First-principles data

C₁₀H₁₈OS₄ in #4 was studied in r2SCAN+rVV10, where its mean Bader charge (C) equals 0.02 e, its mean Bader charge (H) equals 0.06 e, its mean Bader charge (O) equals -1.21 e and its mean Bader charge (S) equals -0.03 e. Ni₃Mn₂Cr(PO₄)₆ in #1 was studied in r2SCAN+U, where its states at the Fermi level per eV per atom of its element (Ni 3d) equals 0.20, its states at the Fermi level per eV per atom of its element (Mn 3d) equals 0.083, its states at the Fermi level per eV per atom of its element (Cr 3d) equals 0.35, its states at the Fermi level per eV per atom of its element (P 3p) equals 0.006 and its states at the Fermi level per eV per atom of its element (O 2p) equals 0.12. Sr₂MnIr₄Ge₃ in #115 was studied in DFT (r2SCAN), where its electrons per atom (filled shells, Ge 4p) equals 3.0 and its band centre from the Fermi level (filled shells, Ge 4p) equals -3.99 eV. Y₆UO₁₂ in #148 was studied in DFT (r2SCAN), where its electrons per atom (filled shells, Y 4d) equals 1.2, its band centre from the valence band top (filled shells, Y 4d) equals -2.11 eV, its electrons per atom (filled shells, U 6d) equals 1.7, its band centre from the valence band top (filled shells, U 6d) equals -3.38 eV, its electrons per atom (filled shells, U 5f) equals 2.4 and its band centre from the valence band top (filled shells, U 5f) equals -1.92 eV. NbCo₂Rh in #123 was studied in DFT (r2SCAN), where its log moment slope with log volume equals 2.03 and its hydrostatic bulk modulus equals 206 GPa. Within r2SCAN+rVV10, RaCl4 in C2/m is found to have a distance to the next valence band of 0.05 eV. Y₂Ru₂Zn in #71 was studied in DFT (r2SCAN), where its mean Bader charge (Y) equals 1.57 e, its mean Bader charge (Ru) equals -1.43 e and its mean Bader charge (Zn) equals -0.29 e. Within r2SCAN+rVV10, CsLiNbCl₆ in #163 is found to have a field gradient Vzz (Cs) of -6.42 ×10²¹ V/m², a field gradient's asymmetry (Cs) of 0.00, a quadrupole coupling size (Cs) of 0.533 MHz, a highest NQR line (Cs) of 0.114 MHz, a field gradient Vzz (Li) of 0.00 ×10²¹ V/m² and a field gradient Vzz (Nb) of -16.4 ×10²¹ V/m². Within r2SCAN+rVV10, BiInTe₂ in #166 is found to have a shear modulus of 24.9 GPa, a Young's modulus of 61.2 GPa, a Poisson ratio of 0.23, a density of 7.33 g/cm³, a hydrostatic bulk modulus of 36.9 GPa and a universal anisotropy index of 3.2. Within r2SCAN+rVV10, C₁₆H₁₂CdN₆O₄ in #15 is found to have a mean Bader charge (Cd) of 1.36 e, a mean Bader charge (C) of 0.49 e, a mean Bader charge (O) of -1.25 e, a mean Bader charge (N) of -0.99 e and a mean Bader charge (H) of 0.15 e. Within r2SCAN+rVV10, C8H12Cd2O11 in P-1 is found to have a volume of 9.0 Å³/atom. Within DFT (r2SCAN), RbIn₄ in #139 is found to have an interband ε2 (3 eV) of 12 and an interband ε2 (5 eV) of 3.5. Within r2SCAN+rVV10, La₇NBr₁₂ in #148 is found to have a site moments (N) of -0.08 μB. RbSrPS₄ in #11 was studied in r2SCAN+rVV10, where its nearest neighbours (P–S) equals 2.03 Å, its nearest neighbours (Sr–S) equals 2.97 Å and its nearest neighbours (Rb–S) equals 3.41 Å. Nb₇Fe₃B₈ in #191 was studied in DFT (r2SCAN), where its unscreened plasma energy of free electrons equals 2.67 eV, its least unscreened plasma energy over polarisations equals 2.57 eV, its lowest plasmon equals 22.39 eV, its sunlight absorbed by an opaque piece equals 43 %, its daylight through a 10 nm film equals 21 % and its width of hyperbolic range equals 0.00 eV. LaUPu₂O₈ in #47 was studied in hybrid DFT (HSE06), where its calculated band gap equals 1.48 eV.